Simulation summary

cesium mercury aluminum selenide (CsHg2AlSe4) (space group P3_121, trigonal), (0001) surface plane / r2SCAN / surface energy 0.18 J/m2
PaTa2B3O12 (space group C2/c), (121) surface / r2SCAN / surface energy 0.52 J/m2
ScAlO3 (scandium aluminate) (space group R3m, rhombohedral), (01-18) surface plane / r2SCAN (remark: may be polar) / surface energy 1.54 J/m2
CoTiTe (space group F-43m), (110) surface, no spin / LDA / surface energy 0.86 J/m2
ScSbTe2I2(40-1) surface (space group C2/m, monoclinic) / r2SCAN+D4 / surface energy 0.14 J/m2
Te7S(02-21) surface (space group P3_221, trigonal) / r2SCAN+rVV10 / surface energy 0.25 J/m2
RbPbAt3(11-23) surface (space group R3c, rhombohedral) / r2SCAN+rVV10 / surface energy 0.20 J/m2
barium strontium bismuth fluoride (Ba6SrBi3F8) (space group P4/mmm, tetragonal), (105) surface plane / PBEsol / surface energy 0.43 J/m2
copper nickel sulfide (CuNi5S4) (space group C2, monoclinic), (10-1) surface plane, spin-paired calculation / PBEsol / surface energy 0.97 J/m2
barium mercury tantalum oxide (Ba2HgTaO6) (space group Fm-3m, cubic), (311) surface plane / r2SCAN / surface energy 0.86 J/m2
copper zinc gallium telluride (CuZn2GaTe4) (space group I-4, tetragonal), (100) surface plane / r2SCAN / surface energy 0.60 J/m2
lithium nickel titanium oxide (Li3Ni7TiO11) (space group P1, triclinic), (101) surface plane / r2SCAN (remark: may be polar) / surface energy 1.39 J/m2
WSeS (tungsten sulfoselenide) (space group Pm, monoclinic), (001) surface plane / r2SCAN+rVV10 / surface energy 0.17 J/m2
actinium beryllium oxide (Ac2Be2O5) (space group C2/c, monoclinic), (001) surface plane / r2SCAN / surface energy 1.21 J/m2
platinum vanadium selenide (PtV2Se6) (space group C2/m, monoclinic), (40-3) surface plane / r2SCAN+rVV10 / surface energy 0.28 J/m2
LaS (lanthanum monosulfide) (space group P6_3/mmc, hexagonal), (10-10) surface plane / r2SCAN / surface energy 0.77 J/m2
Ba-Sn-Bi compound BaSn2Bi2 (space group R-3m, rhombohedral), (0001) surface plane / r2SCAN / surface energy 0.23 J/m2
Sn3SbAs2(01-11) surface (space group P-3m1, trigonal) / r2SCAN+rVV10 / surface energy 0.60 J/m2
Ag3SbTe4(100) surface (space group I-42m, tetragonal) / r2SCAN (remark: perhaps lowered by a distortion) / surface energy 0.22 J/m2
barium bismuth niobium oxide (Ba2BiNbO6) (space group R-3, rhombohedral), (11-20) surface plane / r2SCAN / surface energy 0.47 J/m2
calcium bismuth oxide (CaBi2O4) (space group P1, triclinic), (001) surface plane / r2SCAN / surface energy 0.06 J/m2
barium gadolinium oxide (Ba2Gd2O5) (space group P4mm, tetragonal), (101) surface plane / r2SCAN (remark: may be polar) / surface energy 0.75 J/m2
Y3AlSi5 (space group P-62m), (10-10) surface / PBEsol / surface energy 0.86 J/m2
Ag-In-Sn compound Ag5InSn (space group C2/c, monoclinic), (021) surface plane / r2SCAN / surface energy 0.78 J/m2